Calculated properties

Within DFT (PBEsol), Ba₃SrPb₂O₆ (P-3m1) is found to have a directionally averaged hole effective mass (harmonic mean) of 7.277 m_0.
Within DFT (PBEsol), Sr₃V₂O₈ (C2) (+0.8% biaxial strain in the (001) plane) (remark: doubtful) is found to have a directionally averaged hole effective mass (harmonic mean) of 3.454 m_0.
Ta₃N₅ (Cmcm) (+3% uniaxial strain along [100], other dimensions held) was studied in DFT (r2SCAN), where its directionally averaged hole effective mass (harmonic mean) equals 0.586 m_0, its elastic strain energy equals 14.12 meV per atom and its σ (uniaxial, tension positive) equals 11.86 GPa.
Within AM05, BaPb₃S₄ (P4/mmm) is found to have a directionally averaged hole effective mass (harmonic mean) of 0.157 m_0.